Calculated properties

[HSE06 on r²SCAN geometries] amorphous In-Ga oxide (In:Ga = 1:1), O atom (bonded to 2 In and 1 Ga; 2.74 Å from the defect) at an O vacancy with one H 4.3 Å away (charge -1; as H on metal; the missing O was bonded to 1 In and 2 Ga; the metals nearest to the vacant site are Ga at 1.6 Å, Ga at 1.7 Å, In at 1.8 Å, Ga at 2.7 Å and Ga at 4.2 Å) (remark: such values missed their lab check; a learned potential made the glass; metals trap two of the electrons, and in HSE06 such forms are almost never as stable as charge +1): ¹⁷O quadrupolar coupling constant C_Q = 4.65 MHz
[r²SCAN+rVV10] slab model of the orthorhombic Pca21 HfO2 (101) surface (free-standing, 8 cation layers), polar axis c, with 3 HCl taken up on each face per 36 Å² cell (remark: not checked against measurements; it may have no barrier to the lower form; only metastable): mean metal–ligand bond distance ⟨d⟩ in metal layer 7 numbered from the positive polar face = 2.126 Å, mean metal–ligand bond distance ⟨d⟩ in metal layer 8 numbered from the positive polar face = 2.226 Å
[transition-state theory on rev-vdW-DF2 on r²SCAN+rVV10 geometries] vitreous MgSiO3, one Ne atom (remark: not checked against measurements; a learned potential made the glass; uncertain by an order of magnitude or more; a real film may be far more permeable; in some cells counted from a lower form of the glass): common logarithm of the infinite-dilution permeability in mol m⁻¹ s⁻¹ Pa⁻¹ at T = 25 °C (median of 5 supercells) = -46.1, common logarithm of the infinite-dilution permeability in mol m⁻¹ s⁻¹ Pa⁻¹ at T = 200 °C (median of 5 supercells) = -34.1, common logarithm of the infinite-dilution permeability in mol m⁻¹ s⁻¹ Pa⁻¹ at T = 400 °C (median of 5 supercells) = -28.0, common logarithm of the infinite-dilution permeability in mol m⁻¹ s⁻¹ Pa⁻¹ at T = 900 °C (median of 5 supercells) = -21.9
[DD-PBE0 on HSE06 geometries] 4H-carborundum, platinum-for-silicon substitution, 4H polytype, charge 0, spin 1, on the hexagonal site of Si, about Cs symmetry, nucleus: C with 3 Si at 1.85 to 1.90 Å and 1 Pt at 2.03 Å, 2.03 Å from the atom with the most spin, mean of 2 alike (remark: the ground state is unsure): isotropic ¹³C hyperfine coupling constant = 2.84 MHz, anisotropic ¹³C HFC A_aniso (A∥ = A_iso + 2A_aniso) = 4.58 MHz, net spin within the atom's Voronoi cell = 0.136 electrons
[r²SCAN with semicore states] a-In–Ga–Zn–O with cation ratio In:Ga:Zn = 2:3:1, 36 Ga atoms, defect-free, quenched sample 8 (remark: such values missed their lab check; a learned potential made the glass): mean abs(C_Q) of Ga-71 over all sites = 18.4 MHz, average magnitude of C_Q(⁷¹Ga) for the 20 Ga atoms bonded to 4 O = 18.4 MHz, average magnitude of C_Q(⁷¹Ga) for the 16 Ga atoms bonded to 5 O = 18.3 MHz
[HSE06 on r²SCAN geometries] a-In–Ga–Zn–O with cation ratio In:Ga:Zn = 3:1:2, O atom (bonded to 3 In and 1 Ga; to 2 In and 1 Ga without the defect; 2.28 Å from the defect) at interstitial H (charge -1; as H on metal; nearest metals Ga at 1.7 Å, In at 1.9 Å, In at 2.3 Å, Zn at 3.2 Å and Ga at 3.5 Å) (remark: such values missed their lab check; a learned potential made the glass; usually not the lowest form at this charge): ¹⁷O quadrupolar coupling constant C_Q = 2.79 MHz
[DD-r²SCAN] zinc-blende InP (space group F-43m), Nb on In's site, in its lowest form at each charge: algebraically smallest eigenvalue of P_ij, the elastic dipole tensor, in the +1 charge state with E_F at the valence-band edge (positive if the crystal expands) = -1.3 eV, elastic dipole P_mid (intermediate eigenvalue, positive for outward expansion of the crystal), charge +1, E_F = VBM = -1.3 eV, highest principal component of the elastic dipole tensor, P_max (charge state +1, Fermi level at the valence band maximum, positive for expansion of the host) = -0.4 eV
[HSE] diamond cubic elemental silicon (space group Fd-3m), substitutional aluminum impurity next to a substitutional gold impurity, in its lowest form at each charge (remark: the spin is unsure): (0/1-) thermodynamic transition level above the valence band edge = 0.59 eV, pressure coefficient of the (0/-1) transition level relative to the valence band maximum = -5 meV/GPa, pressure coefficient of the (0/-1) transition level relative to the conduction band, as depth below the CBM = -12 meV/GPa
[r²SCAN] a-In–Ga–Zn–O with cation ratio In:Ga:Zn = 2:1:2, O atom (bonded to 3 In and 1 Zn; 3.69 Å from the defect) at interstitial H (charge +1; as a hydroxyl; nearest metals In at 2.6 Å, In at 2.7 Å, Ga at 2.7 Å, In at 2.8 Å and In at 3.0 Å) (remark: not checked against measurements; a learned potential made the glass; without the cell's charged background, about 0.2 eV higher per unit of positive charge; with the core hole its sign may differ): initial-state O 1s core-level binding energy shift relative to the O average in the defect-free film = -0.09 eV, initial-state ΔBE(O 1s) vs. the same atom without the defect = 0.06 eV
[PBEsol ΔSCF on r²SCAN+rVV10 geometries] hydroxyl-covered monoclinic ZrO2(-111) with a bridging OH density of 4.5 × 10¹⁴ cm⁻², I atom (bonded to Hf; one of 2 alike) of intact adsorbed HfI4, coverage 0.75 per nm² (remark: not checked against measurements; a bond of the surface opens): I 3d5/2 binding energy shift relative to I bonded to Hf in gas-phase HfI4 = -2.87 eV
[HSE] an Al vacancy near the interface of SiO2 on the polar faces of Al0.25Ga0.75N, 5.8 Å into the Al0.25Ga0.75N from interface 1, the metal face, (0001), of Al0.25Ga0.75N against SiO2, at a site bonded to 4 N, Fermi level at the VBM of Al0.25Ga0.75N, against fcc Al (remark: one site in one model; the defect moves or rebonds away from this site; not converged with the cell's size; a hybrid's energy for a metal is a doubtful reference; not checked against measurements): E^f (q = +2) = 7.35 eV
[r²SCAN+rVV10] α-cristobalite SiO2(101) with 4.9 single silanols per nm², band of the antisymmetric C-H stretch of CH3 bonded to Si (6 modes per cell) at the reacting site after the step O-H* + SiMe3(NMe2) → O-SiMe3* + HNMe2, 1.6 nm² cell (remark: such values missed their lab check in r2SCAN+rVV10; the product may have lower forms): mean harmonic wavenumber weighted by IR intensity = 3097 cm-1, anharmonic wavenumber ν̃_anh (Morse approximation) = 2970 cm-1, harmonic wavenumber after deuteration (H → D) = 2290 cm-1
[binary-encounter-Bethe (BEB) theory on G0W0 levels//ωB97X-D3(BJ)] gaseous SiMeF3, name: trifluoro(methyl)silane (remark: not checked against measurements): σ_ion (total, electron impact, 200 eV) = 7.41 Å², σ_ion (total, electron impact, 500 eV) = 4.74 Å², σ_ion (total, electron impact, 1000 eV) = 2.98 Å²
[rev-vdW-DF2] Ir(100) surface reaction cyclo[CH2CH2CH2CHCH2CH2CHCH]* → 1,5-cyclooctadiene* + H*, cod: 1,5-cyclooctadiene (remark: this method missed its lab check): barrier height from the adsorbed reactant to the transition state = 0.43 eV
[r²SCAN+rVV10] bare Ru(0001), gain peak (mostly the umbrella of CH3 bonded to C) in the infrared difference spectrum (after less before, reacting groups only, field normal to the surface, 20 cm-1 line width) of the step SiH3(NiPr2) → SiH3* + NiPr2*, 1.0 nm² cell (remark: not checked against measurements; the product may have lower forms): increase in I_IR per cell, reported as one line of the same peak amplitude = 6.4 km/mol
[r²SCAN+rVV10] W(110) with a (2×1) half-layer of O in threefold hollows, gain peak (mostly the umbrella of CH3 bonded to Si) in the infrared difference spectrum (after less before, reacting groups only, field normal to the surface, 20 cm-1 line width) of the step SiMe3(NMe2) → SiMe3* + NMe2*, 1.1 nm² cell (remark: such values missed their lab check in r2SCAN+rVV10; the product may have lower forms): harmonic frequency = 1271 cm-1
[GGA-PBEsol] amorphous Si3N4 with 4.3 NH2 and 4.3 NH per nm², band of the scissor of NH2 bonded to Si (mixed with the scissor of NH2 bonded to Hf and Si; 3 modes per cell) at the reacting site after the step N-H* + HfCl4 → N-HfCl3* + HCl, 1.2 nm² cell (remark: not checked against measurements; one small patch, and a learned potential made the glass; the product may have lower forms; rough, from few k-points): IR intensity per cell summed over both in-plane directions = 51 km/mol
[transition-state theory on HSE06-D3(BJ)//r²SCAN+rVV10] 6-fold site of α-AlF3(01-12), ligand transfer F* + AlH(CH3)2 → H* + AlF(CH3)2, which hands H to a top Al atom (originally bonded to 6 F), 1.92 nm² cell (remark: r2SCAN+rVV10 missed its lab check on barriers; a higher saddle may lie on the way; a lower path may exist; the products lie above the transition state): log10 k_forward (s⁻¹) from the initial state, 150 °C = 0.9, log10 k_forward (s⁻¹) from the initial state, 250 °C = 3.3, log10 k_forward (s⁻¹) from the initial state, 350 °C = 4.9
[r²SCAN+rVV10] P42/nmc-phase ZrO2 whose cation sites are 12.5% Sc and whose O sites are 3.12% vacant, the vacancies compensating the dopant, clamped to the polar phase's (111) plane at +2% biaxial strain, in its own lowest orientation, one quasi-random Zr28Sc4O62 cell (remark: the tetragonal cell is distorted, and is tetragonal only on average): cell volume normalised by the number of cation sites = 33.98 Å3, σ_∥ (mean in-plane stress, tensile positive) = 3.5 GPa
[LAK on r²SCAN geometries] a-In-Ga-O (cation ratio In:Ga = 1:5), O atom (bonded to 1 In and 2 Ga; 3.99 Å from the defect) at an O vacancy (charge +2; the missing O was bonded to 1 In and 2 Ga; nearest metals In at 1.9 Å, Ga at 2.0 Å, Ga at 2.6 Å, Ga at 2.7 Å and In at 3.3 Å) (remark: such values missed their lab check; a learned potential made the glass; includes a lasting rearrangement of the glass): ¹⁷O quadrupolar coupling constant C_Q = 5.65 MHz
[transition-state theory with Eckart tunneling on PW6B95-D3(BJ)//ωB97X-D3(BJ)] gas-phase reaction of Ru(CH2CHCH2)2 with Si2H6 giving the oxidative-addition product Ru(CH2CHCH2)2(SiH3)2 (remark: the same calculation in ωB97M-V missed its lab check on rates; in ωB97M-V at 300 °C it's limited by collisions, so only an upper bound; overstated, as the saddle lies below the reactants; may be far slower at low pressure): log10(k_∞/cm³ molecule⁻¹ s⁻¹) at 100 °C = -9.5, log10(k_∞/cm³ molecule⁻¹ s⁻¹) at 200 °C = -9.4, log10(k_∞/cm³ molecule⁻¹ s⁻¹) at 300 °C = -9.4, log10(k_∞/cm³ molecule⁻¹ s⁻¹) at 400 °C = -9.4
[r²SCAN with semicore states] a-In–Ga–Zn–O with cation ratio In:Ga:Zn = 2:1:1, O atom (bonded to 3 In and 1 Ga at 1.92 to 2.39 Å), defect-free, quenched sample 8 (remark: such values missed their lab check; a learned potential made the glass): ¹⁷O quadrupolar coupling constant C_Q = 2.64 MHz
[LAK on r²SCAN geometries] a-In–Ga–Zn–O with cation ratio In:Ga:Zn = 1:1:4, O atom (bonded to 1 In and 3 Zn; 3.93 Å from the defect) at interstitial H (charge -1; as a hydroxyl; nearest metals Zn at 2.4 Å, Ga at 2.6 Å, Zn at 2.6 Å, Ga at 2.7 Å and Zn at 2.8 Å) (remark: such values missed their lab check; a learned potential made the glass; the structure isn't a minimum in HSE06; it may ionize in a larger cell; metals trap two of the electrons, and in HSE06 such forms are almost never as stable as charge +1; includes a lasting rearrangement of the glass): ¹⁷O quadrupolar coupling constant C_Q = -1.88 MHz
[GGA-PBEsol] single Co adatom on I-covered Pt(111) (θ_I = 0.25 ML) (remark: the same calculation in r2SCAN+rVV10 missed its lab check on metal adatoms; the adatom is metastable, as it's lower once it enters or rearranges the surface; the added element's arrangement is assumed): E_b of the adatom relative to the free atom (negative = bound) = -4.964 eV
[transition-state theory with Eckart tunneling on PW6B95-D3(BJ)//ωB97X-D3(BJ)] Sn(N(CH3)2)4(g) + CH3OH(g) → Sn(N(CH3)2)3(CH3O)(g) + HN(CH3)2(g) (remark: the same calculation in ωB97M-V missed its lab check on rates; overstated, as the saddle lies below the reactants): log10(k_∞/cm³ molecule⁻¹ s⁻¹) at 100 °C = -14.5, log10(k_∞/cm³ molecule⁻¹ s⁻¹) at 200 °C = -14.4, log10(k_∞/cm³ molecule⁻¹ s⁻¹) at 300 °C = -14.3, log10(k_∞/cm³ molecule⁻¹ s⁻¹) at 400 °C = -14.2
[RPBE on r²SCAN+rVV10 geometries] short-circuited metal-insulator-metal stack (metal: Pt(111), insulator: wurtzite AlN(0001)), 8 cation planes thick, fcc Pt strained to fit the film, abrupt single-domain model, with 1/3 N removed and 1/3 O added for each outermost cation at its top interface, polarized toward the top interface (remark: not checked against measurements; an electrode reconstructed): out-of-plane internal field E_int in the film (positive if parallel to the polarization) = -4.2 MV/cm
[PBEsol on rescaled r²SCAN geometries] osmium (space group P6_3/mmc), N–vacancy complex (remark: not checked against measurements): log₁₀(N_vac/N_host) for a trapped N fraction of 0.5 at T = 100 °C = -31.9, log₁₀(N_vac/N_host) for a trapped N fraction of 0.5 at T = 400 °C = -17.9, log₁₀(N_vac/N_host) for a trapped N fraction of 0.5 at T = 800 °C = -11.4
[HSE06 on r²SCAN geometries] a-In–Ga–Zn–O with cation ratio In:Ga:Zn = 3:2:1, O atom (bonded to 1 Ga and 2 Zn; 3.23 Å from the defect) at an O vacancy holding one H (charge -1; as H on metal; the missing O was bonded to 1 In, 1 Ga and 2 Zn; nearest metals Ga at 1.8 Å, Zn at 2.1 Å, In at 2.4 Å, Zn at 2.7 Å and Ga at 3.2 Å) (remark: such values missed their lab check; a learned potential made the glass; it may ionize in a larger cell; metals trap two of the electrons, and in HSE06 such forms are almost never as stable as charge +1; the sign means little, as η is near 1): ¹⁷O quadrupolar coupling constant C_Q = -4.15 MHz
[HISS] anatase TiO2 (space group I41/amd), Y on Ti's site, net spin 2 μB at charge +1 and 1 μB at charge 0 (remark: the same atoms are lower as another defect; such barriers missed their lab check, and real ones can be far lower): classical barrier for electron capture at charge state +1 (configuration-coordinate diagram) = 0.31 eV, non-radiative electron-capture barrier by Marcus theory, starting from charge state +1 = 0.25 eV
[HSE06 on r²SCAN geometries] a-In–Ga–Zn–O with cation ratio In:Ga:Zn = 1:2:1, O atom (neighbours Ga at 1.83 Å (which has 5 O), Ga at 1.89 Å (5 O), Zn at 1.98 Å (4 O); 2.36 Å from the defect) at an O vacancy with one H 2.3 Å away (charge -1; as H on metal; the missing O was bonded to 1 In, 2 Ga and 1 Zn; the metals nearest to the vacant site are Ga at 1.6 Å, In at 1.7 Å, Ga at 2.5 Å, Zn at 2.6 Å and In at 3.7 Å) (remark: such values missed their lab check; a learned potential made the glass; metals trap two of the electrons, and in HSE06 such forms are almost never as stable as charge +1): ¹⁷O quadrupolar coupling constant C_Q = 4.70 MHz, quadrupolar asymmetry parameter η_Q = 0.37
[rev-vdW-DF2] reaction Al(C2H5)3* → Al(C2H5)2* + C2H5* on Al/Sc-terminated Al3Sc(111) precovered with 2.5 acac per nm², 2.03 nm² cell, acac: acetylacetonate (remark: the layer rearranges into a higher form than its reference, and a lower one may exist): transition-state Al–C bond length for the bond being broken = 2.93 Å, abs(ν_imag) at the TS, rigid slab = 35 cm-1, total net Bader charge of the adsorbed species in the TS geometry = -0.06 e, ΔZPE‡ (forward) = -0.02 eV
[HSE] ordered Mg0.5Zn0.5Se (space group P-4m2), hafnium-for-magnesium substitution, an ordered alloy, with the pure elements as reservoirs (remark: a hybrid suits this metal reservoir poorly; not checked against measurements): defect formation enthalpy with the Fermi energy at midgap = 0.99 eV, stable charge state q at midgap E_F = 2 e, formation energy E_f of the defect with charge +2 for a Fermi level at the top of the valence band = -1.95 eV, formation energy E_f of the defect with charge +1 for a Fermi level at the top of the valence band = -0.01 eV, formation energy E_f of the defect with charge 0 for a Fermi level at the top of the valence band = 2.83 eV